According to transition-state theory on ωB97M-V//r²SCAN+rVV10, the reaction [C6H13S]* + HfCl4 → Cl* + [C6H13S]HfCl3 at a full inhibitor layer of hexanethiol (bound by HexSH + OH* → C6H13S* + H2O; 4.2 per nm²) on amorphous HfO2 with 6.7 OH per nm² (1.19 nm² cell, gas at 10 Pa) (remark: not checked against measurements; from a constrained structure, not a true saddle; in the adsorbed product the ligand only bridges to the surface; one patch of a glass that a learned potential made; other bonds change too; the top may be a constrained point on the way into the layer; with estimated vibrations) has a log10 of the reverse rate constant in s⁻¹ (250 °C) of 5.9.

According to transition-state theory on optB88-vdW//r²SCAN+rVV10, the reaction MoCl5 → MoCl4* + Cl* at a full inhibitor layer of aniline (bound by aniline → C6H6N* + ½ H2; 2.0 per nm²), less one molecule per cell, on clean Co(0001) surface (A = 1.47 nm², P = 10 Pa) (remark: not checked against measurements; an unconfirmed saddle; its electronic state is in doubt; with estimated vibrations) has a log10 of the reverse rate constant in s⁻¹ (400 °C) of 10.9 and a log10 of the forward rate per site in s⁻¹, ignoring the reverse reaction (400 °C) of 4.1.

According to transition-state theory on rev-vdW-DF2//r²SCAN+rVV10, the reaction WF6 → WF5* + F* at a full inhibitor layer of acetylacetone (enol) (bound by Hacac → C5H7O2* + ½ H2; 3.4 per nm²) on pristine (100) surface of TiN (A = 1.78 nm², P = 10 Pa) (remark: not checked against measurements; a product has no bond to the surface, and might desorb; each molecule is taken to wait as the bound ion; its electronic state is in doubt; with estimated vibrations) has a log10 of the reverse rate constant in s⁻¹ (400 °C) of -1.0.

At the transition-state theory on r²SCAN+rVV10 level, the reaction O-H* + Hf(NO3)4 → O-Hf(NO3)3* + HNO3 on hydroxylated m-ZrO$_{2}$($\bar{1}$11) with 4.5 bridging OH/nm² (A = 1.33 nm², P = 10 Pa) (remark: this method missed its lab check on sticking probabilities; a higher saddle may lie on the way; a lower path may exist; the saddle may be that of another motion) shows a log10 of the reverse rate constant in s⁻¹ (250 °C) of 12.2 and a log10 of the reaction probability per collision (250 °C) of 0.0.

According to transition-state theory on rev-vdW-DF2//r²SCAN+rVV10, the reaction Ru(tmm)(CO)3 → C7H5O3Ru* + H* (by C-H scission; Ru(tmm)(CO)3 = tricarbonyl(trimethylenemethane)ruthenium) at a full inhibitor layer of aniline (bound by aniline → C6H6N* + ½ H2; 2.0 per nm²) on clean W(110) surface (A = 1.48 nm², P = 10 Pa) (remark: not checked against measurements; no path to this product was searched; with estimated vibrations) has a log10 of the reverse rate constant in s⁻¹ (250 °C) of 3.4.

According to transition-state theory on rev-vdW-DF2//r²SCAN+rVV10, the reaction [C6H6N]* + Hf(NMe2)4 → NMe2* + [C6H6N]Hf(NMe2)3 (Hf(NMe2)4 = tetrakis(dimethylamido)hafnium) at a full inhibitor layer of aniline (bound by aniline + OH* → C6H6N* + H2O; 3.6 per nm²), less one molecule per cell, on w-CoO(0001) with a bridging OH density of 5.7 × 10¹⁴ cm⁻² (Co native oxide model) (A = 1.40 nm², P = 10 Pa) (remark: not checked against measurements; a higher saddle may lie on the way; from a constrained structure, not a true saddle; in the adsorbed product the ligand only bridges to the surface; the products lie above the transition state; the top may be a constrained point on the way into the layer; this method nearly closes the oxide's gap; with estimated vibrations) has a log10 of the reverse rate constant in s⁻¹ (250 °C) of 11.2.

According to transition-state theory on optB88-vdW//r²SCAN+rVV10, the reaction Ru(dmpd)2 → C14H21Ru* + H* (by C-H scission, on the surface's metal atoms; Ru(dmpd)2 = bis(2,4-dimethylpentadienyl)ruthenium) on bare cubic TaN(100), distorted (A = 1.54 nm², P = 10 Pa) (remark: r2SCAN+rVV10 missed its lab check on sticking probabilities; its electronic state is in doubt; other bonds change too; the ideal slab's distortion is peculiar to this cell) has a log10 of the reverse rate constant in s⁻¹ (250 °C) of 4.4 and a log10 of the reaction probability per collision (250 °C) of 0.0.

At the transition-state theory on rev-vdW-DF2//r²SCAN+rVV10 level, the reaction Ru(tmm)(CO)3 → C7H5O3Ru* + H* (by C-H scission; Ru(tmm)(CO)3 = tricarbonyl(trimethylenemethane)ruthenium) on bare Ir(111) (1.02 nm² cell, gas at 10 Pa) (remark: this method missed its lab check on sticking probabilities; with estimated vibrations) shows a log10 of the reverse rate constant in s⁻¹ (250 °C) of 9.6 and a log10 of the reaction probability per collision (250 °C) of 0.0.

According to transition-state theory on HSE06-D3(BJ)//r²SCAN+rVV10, the reaction MoF6 → MoF5* + F* at a full inhibitor layer of bis(dimethylamino)dimethylsilane (bound by SiMe2(NMe2)2 + H* → SiC4H12N* + C2H7N; 1.8 per nm²) on a-Al$_{2}$O$_{3}$ (7.2 OH/nm²) (A = 1.11 nm², P = 10 Pa) (remark: not checked against measurements; from a constrained structure, not a true saddle; in the adsorbed product the ligand only bridges to the surface; its electronic state is in doubt; one patch of a glass that a learned potential made; other bonds change too; the slab has a lower form; the top may be a constrained point on the way into the layer; with estimated vibrations) has a log10 of the reverse rate constant in s⁻¹ (400 °C) of -3.1.

According to transition-state theory on optB88-vdW//r²SCAN+rVV10, the reaction Hf(NO3)4 → HfN4O12* (with its ring open) at a full inhibitor layer of butanethiol (bound by BuSH → C4H9S* + ½ H2; 5.7 per nm²) on bare Ru(0001) (1.57 nm² cell, gas at 10 Pa) (remark: not checked against measurements; a product has no bond to the surface, and might desorb; an unconfirmed saddle; the inhibitors move aside, over an unknown barrier; with estimated vibrations) has a log10 of the reverse rate constant in s⁻¹ (250 °C) of -15.2.

According to transition-state theory on HSE06-D3(BJ)//r²SCAN+rVV10, the reaction MoO2Cl2 → MoO2Cl2* (in which the surface's O-Si bond parts) at a full inhibitor layer of aniline (bound by aniline → C6H6N* + H*; 1.4 per nm²), less one molecule per cell, on dehydrated a-SiO$_{2}$ (1.4 free OH nm⁻², strained and exposed Si) (A = 1.45 nm², P = 10 Pa) (remark: not checked against measurements; an unconfirmed saddle; one patch of a glass that a learned potential made; the slab has a lower form; with estimated vibrations) has a log10 of the reverse rate constant in s⁻¹ (400 °C) of 0.8.

At the transition-state theory on rev-vdW-DF2//r²SCAN+rVV10 level, the reaction ZnEt2 → C4H9Zn* + H* (by C-H scission; ZnEt2 = diethylzinc) on clean Mo(110) surface (A = 1.12 nm², P = 10 Pa) (remark: this method missed its lab check on sticking probabilities; other bonds change too; with estimated vibrations) shows a log10 of the reverse rate constant in s⁻¹ (250 °C) of 0.1.